Crystal & Symmetry & Case & Method & Result & measured \\
\hline
δ-Sb2Te & - & - & r²SCAN+rVV10 & G 23.3 GPa; modulus of elasticity 57.4 GPa; Poisson's ratio ν 0.23; density 6.46 g/cc; bulk modulus of elasticity 32.0 GPa; universal elastic anisotropy (A_U) 3.1 & - \\
C6H6Cl2FeN2S2 & C2/c & - & r²SCAN+rVV10 shifted to the HSE06 gap & long-wavelength refractive index 1.84; electronic contribution to the dielectric constant 3.40; index of refraction at 589 nm 1.89; long-wavelength refractive-index anisotropy 0.290; optical anisotropy Δn (589 nm) 0.333; Abbe number 24 & - \\
Ba2PdAgSb2 (barium palladium silver antimonide) & P-6m2 & - & r²SCAN+rVV10 & CIELAB lightness 68; color coordinate a* -2; b* 4; C*_ab 5 & - \\
FeSn & C2/m & - & DFT (r2SCAN) & density of states at the Fermi level 0.48 per eV per atom & - \\
C14H14N2S3 & P-1 & - & r²SCAN+rVV10 & C 2p orbital occupancy per atom 2.8; C 2p-band center vs. VBM (occupied states) -5.10 eV; H 1s orbital occupancy per atom 0.7; H 1s-band center vs. VBM (occupied states) -6.11 eV; N 2p orbital occupancy per atom 3.3; N 2p-band center vs. VBM (occupied states) -5.66 eV & - \\
Ba2Mg12Ge7 (barium magnesium germanide) & P-3 & - & DFT (r2SCAN) & stiffness coefficient c15 3.8 GPa & - \\
Zr4FeRh & I422 & - & DFT (r2SCAN) & enthalpy of formation -0.28 eV per atom & - \\
K2AgAuS2 (potassium silver gold sulfide) & C2/m & - & r²SCAN+rVV10 & hole effective mass at 8° from the c* axis 0.71 mₑ; hole effective mass along [010] 1.4 mₑ; effective hole mass along a direction 8° from the a axis 3.2 mₑ & - \\
PdAu14As (palladium gold arsenide) & Amm2 & - & DFT (r2SCAN) & average Bader charge of Pd 0.06 e; average Bader charge of Au -0.02 e; average Bader charge of As 0.22 e & - \\
C13H17NO2S & P-1 & - & r²SCAN + spin-orbit coupling & VB spin splitting 0.00 meV; valence-band spin-splitting strength α_v 0.00 eV Å; conduction-band spin splitting Δ_c 0.00 meV; conduction band spin splitting parameter α_c 0.00 eV Å & - \\
K2Zn2(SO4)3 & P213 & - & DFT (r2SCAN) & V/N 12.8 Å³ per atom & - \\
Ba2SrUO6 (barium strontium uranium oxide) & R-3 & - & DFT (r2SCAN) & hull distance 7 meV atom⁻¹; cohesive energy 6.18 eV per atom; density 6.63 g/cc; energy of formation including the spin-orbit interaction -3.366 eV per atom & Ba2SrUO6 (perovskite type): formation enthalpy = -3257.3 kJ/mol (298.15 K, solution calorimetry) \\
Bi10Se3 (bismuth selenide) & R-3m & - & r²SCAN+rVV10 & bulk modulus 37 GPa & - \\
Y8Ge3BiTe4 & R-3m & - & r²SCAN+rVV10 & reflectance at a wavelength of 450 nm 33 %; reflectance at a wavelength of 550 nm 37 %; reflectance at a wavelength of 633 nm 40 %; reflectance at a wavelength of 650 nm 40 % & - \\
Ir2Si (iridium silicide) & Pnma & - & DFT (r2SCAN) & stiffness coefficient c44 123 GPa; stiffness coefficient c55 124 GPa; stiffness coefficient c66 173 GPa & - \\
Sr2MgO2Cl2 & I4/mmm & - & DFT (r2SCAN) & magnitude of C_Q(Mg) 23.2 MHz; highest NQR transition frequency for Mg 6.96 MHz; principal component of the electric field gradient at the oxygen site -1.48 ×10²¹ V/m²; (V_xx − V_yy)/V_zz at the O site 0.81; magnitude of C_Q(O) 0.916 MHz; highest NQR transition frequency for O 0.250 MHz & - \\
Ta3Cr2Ru intermetallic & P4/mmm & - & DFT (r2SCAN) & unscreened Drude plasma frequency ħω_p 4.87 eV; minimum unscreened ħω_p over polarizations 4.26 eV; lowest-energy plasmon 16.56 eV; α_s (opaque sample) 42 %; fraction of daylight transmitted by a 10-nm-thick film 14 %; width of the hyperbolic region 0.00 eV & - \\
LaIrAsF & P4/nmm & 193Ir Mössbauer spectrum & DFT (r2SCAN) & Ir isomer shift δ (vs. Ir metal) -0.85 mm/s & - \\
C10H12ClN3O & P-1 & - & r²SCAN+rVV10 shifted to the HSE06 gap & n(589 nm) at 21° from the a axis 1.54; n(589 nm, E nearly ⊥ ac) 1.91; n (λ = 589 nm, E at 39° to c) 1.97 & - \\
Ba3PoO6 & P2_1/c & - & DFT (r2SCAN) & V/N 18.1 Å³ per atom & - \\
TaMoS4 (tantalum molybdenum sulfide) & Pm & - & r²SCAN+rVV10 & band gap pressure coefficient -33.0 meV/GPa; calculated band gap volume deformation potential 1.33 eV; calculated logarithmic volume derivative of the minimum direct bandgap 0.72 eV; d(log moment)/d(log volume) 2.04; bulk modulus of elasticity 40.2 GPa & - \\
Y4Bi3Sb (yttrium bismuth antimonide) & P2/c & - & r²SCAN+rVV10 & Y 4d orbital occupancy per atom 1.9; Bi 6s orbital occupancy per atom 1.6; DOS-weighted average of E − E_F over occupied Bi 6s states -10.83 eV; Bi 6p orbital occupancy per atom 3.9; DOS-weighted average of E − E_F over occupied Bi 6p states -2.28 eV; Sb 5s orbital occupancy per atom 1.5 & - \\
simple cubic Sn & - & - & DFT (r2SCAN) & Sn 5s orbital occupancy per atom 1.5; DOS-weighted average of E − E_F over occupied Sn 5s states -7.01 eV; Sn 5p orbital occupancy per atom 2.5; DOS-weighted average of E − E_F over occupied Sn 5p states -2.98 eV & - \\
PuPd2Au4 intermetallic & I4/mmm & - & DFT (r2SCAN) & plutonium 6d density of states at the Fermi energy per eV per plutonium atom 0.49; plutonium 5f density of states at the Fermi energy per eV per plutonium atom 2.81; palladium 4d density of states at the Fermi energy per eV per palladium atom 0.24; gold 5d density of states at the Fermi energy per eV per gold atom 0.068 & - \\
CsTlTe (cesium thallium telluride) & C2/m & - & r²SCAN+rVV10 & Te 5s-band center vs. VBM (occupied states) -10.02 eV; Te 5p orbital occupancy per atom 4.7; Te 5p-band center vs. VBM (occupied states) -1.27 eV & - \\
BaLa2Ir intermetallic & R-3m & - & DFT (r2SCAN) & plasma frequency 2.22 eV; √⟨v_F²⟩ 3.46 ×10⁵ m/s; ρ_0 × λ 36.6 ×10⁻¹⁶ Ω m²; minimum plasma energy ħω_p 1.82 eV; maximum plasma energy ħω_p 2.39 eV; product of resistivity and electron mean free path along the most favourable axis 32.5 ×10⁻¹⁶ Ω m² & - \\
TmZrSb (thulium zirconium antimonide) & I4/mmm & - & DFT (r2SCAN) & μ_net without 4f moments 0.19 μB per formula unit; magnetization μ₀M without 4f moments 0.030 T; percent spin polarization at the Fermi level excluding 4f moments -16 & - \\
K3Ti2NbO8 (potassium titanium niobium oxide) & P-3m1 & - & r²SCAN + spin-orbit coupling & VB spin splitting 0.00 meV; valence-band spin-splitting strength α_v 0.00 eV Å; conduction-band spin splitting Δ_c 0.00 meV; conduction band spin splitting parameter α_c 0.00 eV Å & - \\
ScHfB4 (scandium hafnium boride) & P6/mmm & - & DFT (r2SCAN) & V/N 10.0 Å³ per atom & - \\
Zr5Pb3Ge (zirconium lead germanide) & P6_3/mcm & - & DFT (r2SCAN) & G 69.6 GPa; modulus of elasticity 172 GPa; Poisson's ratio ν 0.24; density 9.56 g/cc; bulk modulus of elasticity 109 GPa; universal elastic anisotropy (A_U) 0.01 & - \\
YBi3O4Cl4 & Pmm2 & - & r²SCAN+rVV10 & V/N 18.3 Å³ per atom & - \\
LaPd9Au3 intermetallic & C2/m & - & DFT (r2SCAN) & real permittivity ε′ at 633 nm -2.5; imaginary dielectric function ε_2(633 nm) 21 & - \\